We ran a collision-limit estimate on CCSD(T)//PBE0-D3(BJ) on the gas-phase reaction ZrCl3(acac) → ZrCl3 + acac (acac: acetylacetonato) (remark: not checked against measurements) and found that its common logarithm of an upper bound on the high-pressure-limit rate constant in s⁻¹ at 200 °C is -34.8, its common logarithm of an upper bound on the high-pressure-limit rate constant in s⁻¹ at 300 °C is -25.2 and its common logarithm of an upper bound on the high-pressure-limit rate constant in s⁻¹ at 400 °C is -18.5.
When an isolated slab with 2 metal-atom layers built from bulk ferroelectric Pca21 HfO2 in the (111) orientation (without surface passivation, polar axis along [001]) is calculated with one-shot HSE06 on r2SCAN+rVV10 orbitals and geometries (remark: this method missed its lab check; the k-mesh can miss a band edge), the ionization energy (IE) from the bulk VBM at the face with positive polarization charge is 7.67 eV and the ionization energy from the bulk VBM at the negative polar surface is 8.49 eV.
We ran r2SCAN+rVV10 on Sn(NMe2)4 adsorbed on chlorinated rutile TiO2(110), with 2.6 terminal Cl and 2.6 bridging Cl per nm² (adsorbed as the whole molecule, 0.87 per square nanometre) (remark: the gap nearly closes, so it's sensitive to the cell and method; a bond of the surface opens) and found that its shortest bond length between an N atom of the adsorbate and an Ti atom of the surface is 2.15 angstrom, its largest change in Sn-N bond length on adsorption is 0.188 angstrom, its largest change in C-N bond length on adsorption is 0.042 angstrom and its largest change in C-H bond length on adsorption is -0.010 angstrom.
When the aqueous reaction of water with the SiO2 model cluster SiF3-OSi(OH)3 that breaks the Si–O bond (microsolvated by 3 additional waters, in pure water, associative channel) is calculated with PBE0-D3(BJ)/SMD//B3LYP-D4 (remark: this method missed its lab check), the ΔG‡ of TS4 (Si–O bond scission) measured from the separated reactants at 25 °C is 28.9 kJ mol⁻¹ and the relative Gibbs energy of the post-reaction complex (25 °C, separated reactants as zero) is 8.0 kJ mol⁻¹.
We ran r2SCAN+rVV10//rev-vdW-DF2 on CH3C(O)CHC(CH)O adsorbate on CoSi2(111), Si-terminated (remark: the same calculation in rev-vdW-DF2 missed its lab check) and found that its energy of formation from CH4(g), H2O(g) and H2(g) is 5.14 eV.
When the reaction O-H* + Ru(tmm)(CO)3 → O-Ru(CO)3(tmm·H)* (Ru(tmm)(CO)3 = tricarbonyl(trimethylenemethane)ruthenium) on native cobalt oxide, modelled as wurtzite CoO(0001) with 5.7 bridging OH/nm² (lateral cell area: 1.40 nm²) is calculated with HSE06-D3(BJ)//r2SCAN+rVV10 (remark: not checked against measurements), the ΔE, separated reactants → adsorbed products is -0.24 eV.
When an O atom (bonded to 3 In and 1 Zn; 2.72 Å from the defect) at an O vacancy holding two H (charge 0; as two H on metals; the missing O was bonded to 4 In; nearest metals In at 2.1 Å, In at 2.1 Å, In at 2.3 Å, In at 2.5 Å and In at 3.5 Å) in indium zinc oxide (amorphous, 1 In per 1 Zn) is calculated with LAK on r2SCAN geometries (remark: such values missed their lab check; a learned potential made the glass; includes a lasting rearrangement of the glass; the sign means little, as η is near 1), the ¹⁷O QCC (C_Q) is -1.43 MHz.
We ran r2SCAN meta-GGA on a Zn atom (bonded to 4 O; 3.34 Å from the defect) at interstitial H (charge +1; as a hydroxyl; nearest metals Zn at 2.4 Å, Zn at 2.5 Å, Zn at 2.6 Å, Zn at 2.8 Å and Zn at 2.9 Å) in In-Ga-Zn oxide (amorphous, 1:3:6 metal atomic ratio) (remark: such values missed their lab check; a learned potential made the glass; includes a lasting rearrangement of the glass) and found that its ⁶⁷Zn quadrupolar coupling constant C_Q is -20.9 MHz and its electric field gradient asymmetry parameter is 0.53.
We ran RPBE//rev-vdW-DF2 on the decomposition of adsorbed Al(acac)(CH3) to adsorbed Al(CH3) and an adsorbed acetylacetonate ligand on the Al/Ni-terminated (110) surface of NiAl (acac: acetylacetonate) (remark: this method puts whole depositions too far uphill) and found that its reaction energy with each species adsorbed separately is 0.74 eV.
When VN (space group P-6m2) is calculated with r2SCAN meta-GGA, the mean net Bader charge per V atom is 1.49 e and the mean net Bader charge per N atom is -1.49 e.
When one Cl atom replacing one O atom in amorphous In-Ga-Zn oxide (In:Ga:Zn atomic ratio 1:3:2) (O position with first-shell Ga at 1.82, 1.88 Å and Zn at 1.94 Å in the undefected host, E_F at the CB minimum, (1/2)Cl2 and (1/2)O2 as energy references) is calculated with r2SCAN meta-GGA (remark: a learned potential made the glass; not checked against measurements; one site in one model), the defect formation energy, q = +1 is 1.96 eV.
When a 4-atom Mo cluster on Cu(111) (lowest form found, unreacted with the surface) is calculated with RPBE (remark: the same calculation in r2SCAN+rVV10 missed its lab check), the binding energy per atom relative to isolated adatoms (positive = bound) is 1.72 eV, the E_(N−1) + E_1 − E_N (adsorbed clusters and isolated adatom) is 2.08 eV, the energy per atom relative to the bulk metal is 1.89 eV, the E_b/n relative to isolated gas-phase atoms (positive = bound) is 3.76 eV and the E_2 + E_2 − E_N (adsorbed clusters, N the total number of atoms) is 1.53 eV.